Computed values

Crystal  Space group  System  Theory  Remark  Result
SiO2  Ima2  +0.5% biaxial strain in the (001) plane  GGA-PBEsol  -  energy relative to the unstrained cell 0.202 meV/atom; mean in-plane stress, positive in tension 0.612 GPa
Pa₃Sb₄  #220  under uniaxial strain of +1% in the [110] direction, other dimensions fixed  MACE-MPA-0 (machine-learned potential)  -  energy relative to the unstrained cell 1.098 meV/atom; uniaxial stress, positive in tension 1.285 GPa
ordered Mg₀.₅Zn₀.₅O  #164  under uniaxial strain of +2.4% in the [112̄0] direction, other dimensions fixed  rigid-ion Morse (force field)  -  energy relative to the unstrained cell 5.099 meV/atom; uniaxial stress, positive in tension 7.112 GPa
In₆Se₅S  -  two-dimensional (2D) nanosheet, uniaxial Δa/a_0 = +2%, with a the shortest lattice vector  GGA-PBEsol  -  energy relative to the unstrained cell 2.100 meV/atom; uniaxial stress, positive in tension 0.970 N/m
Rb3CsCl3I  Pm-3m  -1% uniaxial strain along [110]  SevenNet-l3i5 (machine-learned potential)  -  energy relative to the unstrained cell 0.048 meV/atom; uniaxial stress, positive in tension -0.036 GPa
antiferrodistortive SrTiO₃  -  biaxially strained by +1.5% in the (001) plane, cell otherwise fixed  rigid-ion Morse (force field)  doubtful  energy relative to the unstrained cell 6.138 meV/atom; mean in-plane stress, positive in tension 5.202 GPa
Zr2TiTaSi8  P2  +3.38% shear strain between [100] and [010]  MACE-MPA-0 (machine-learned potential)  -  energy relative to the unstrained cell 4.128 meV/atom; shear stress 2.569 GPa
CuGaSeTe  #9  +2% (100) biaxial strain  GGA-PBE  -  energy relative to the unstrained cell 6.588 meV/atom; mean in-plane stress, positive in tension 2.069 GPa
MnS  #194  sheared by +3.38% between the [11̄00] and [0001] axes  r2SCAN meta-GGA  doubtful: it includes the strain energy of another functional's geometry  energy relative to the unstrained cell 2.969 meV/atom
Pb₃Zr₂TiO₉  #6  -0.8% (010) biaxial strain  r2SCAN meta-GGA  -  energy relative to the unstrained cell 1.482 meV/atom; mean in-plane stress, positive in tension -1.863 GPa
wurtzite BeO  -  -1.5% [0001] uniaxial strain  Tersoff (force field)  -  energy relative to the unstrained cell 2.570 meV/atom; uniaxial stress, positive in tension -7.433 GPa
GaBNP  P-6m2  -2.4% biaxial strain in the (0001) plane  PBE+D4  -  energy relative to the unstrained cell 32.92 meV/atom; mean in-plane stress, positive in tension -16.13 GPa
BaCaW₂O₈  #82  -0.5% (001) biaxial strain  PET-OMAD-S (machine-learned potential)  -  energy relative to the unstrained cell 0.295 meV/atom; mean in-plane stress, positive in tension -0.648 GPa
ScBi₂FeO₆  #146  +2% (0001) biaxial strain  SevenNet-0 (machine-learned potential)  -  energy relative to the unstrained cell 7.458 meV/atom; mean in-plane stress, positive in tension 4.369 GPa
B₂NP  #160  biaxially strained by +3% in the (0001) plane, cell otherwise fixed  GFN1-xTB (tight binding)  -  energy relative to the unstrained cell 24.51 meV/atom; mean in-plane stress, positive in tension 14.21 GPa
Zn₂GaAl₃O₈  #8  +2.4% (100) biaxial strain  GGA-PBEsol  -  energy relative to the unstrained cell 12.89 meV/atom; mean in-plane stress, positive in tension 8.460 GPa
VCoSi  #216  +2% (001) biaxial strain  GGA-PBEsol  -  energy relative to the unstrained cell 11.68 meV/atom; mean in-plane stress, positive in tension 7.121 GPa
4H-SiC  -  -1.5% (0001) biaxial strain  DFT-LDA  -  energy relative to the unstrained cell 9.435 meV/atom; mean in-plane stress, positive in tension -9.862 GPa
Ni3CuAl4  R-3m  +2% biaxial strain in the (0001) plane, other dimensions held  EAM (force field)  -  energy relative to the unstrained cell 5.367 meV/atom; mean in-plane stress, positive in tension 2.998 GPa
Cu6SnSb  Pmm2  +1.5% uniaxial strain along [001]  PET-OMAD-S (machine-learned potential)  -  energy relative to the unstrained cell 0.601 meV/atom; uniaxial stress, positive in tension 0.892 GPa
cubic perovskite BaTiO₃  -  -4.5% (001) biaxial strain  GGA-PBEsol  -  energy relative to the unstrained cell 66.09 meV/atom; mean in-plane stress, positive in tension -20.36 GPa
SnSiGe2  Pm  +4.5% shear strain between [001] and [010]  GFN1-xTB (tight binding)  -  energy relative to the unstrained cell 4.471 meV/atom; shear stress 1.250 GPa
Ti₄MoN₅  #12  -2% (001) biaxial strain  PET-OMAD-S (machine-learned potential)  -  energy relative to the unstrained cell 11.32 meV/atom; mean in-plane stress, positive in tension -9.979 GPa
Zn4S3Se  P3m1  +1.5% biaxial strain in the (0001) plane  GGA-PBEsol  -  energy relative to the unstrained cell 3.791 meV/atom; mean in-plane stress, positive in tension 2.147 GPa
CdInAlO₄  #160  +1% [112̄0] uniaxial strain  GGA-PBEsol  -  energy relative to the unstrained cell 0.451 meV/atom; uniaxial stress, positive in tension 1.290 GPa
Pb3Hg2Te5  C2/m  +2.4% biaxial strain in the (100) plane, other dimensions held  MACE-MPA-0 (machine-learned potential)  -  energy relative to the unstrained cell 9.412 meV/atom; mean in-plane stress, positive in tension 1.775 GPa
ordered Zr₀.₅Ti₀.₅S₃  -  two-dimensional (2D) nanosheet, in-plane strain: +3%, biaxial  PET-OMAD-S+D3(BJ) (machine-learned potential)  -  energy relative to the unstrained cell 14.39 meV/atom; mean in-plane stress, positive in tension 3.370 N/m
famatinite Ga₀.₇₅Al₀.₂₅As  -  +1.5% (100) biaxial strain  GGA-PBEsol  -  energy relative to the unstrained cell 3.393 meV/atom; mean in-plane stress, positive in tension 1.584 GPa
AgCu₄Al₅  #12  under uniaxial strain of +3.6% in the [010] direction, other dimensions fixed  PET-OMat-S (machine-learned potential)  -  energy relative to the unstrained cell 10.10 meV/atom; uniaxial stress, positive in tension 5.836 GPa
In2GaAlAs4  Cm  +3% shear strain between [100] and [010]  MACE-MPA-0+D3(BJ) (machine-learned potential)  -  energy relative to the unstrained cell 1.220 meV/atom; shear stress 0.513 GPa
Pd₂Ni₆GeSi₇  #6  -0.75% [010] uniaxial strain  GGA-PBEsol  doubtful  energy relative to the unstrained cell 0.340 meV/atom
Cu₆TaNbTe₈  #111  +0.8% (110) biaxial strain  PET-MAD-S 1.6 (machine-learned potential)  -  energy relative to the unstrained cell 0.723 meV/atom; mean in-plane stress, positive in tension 0.521 GPa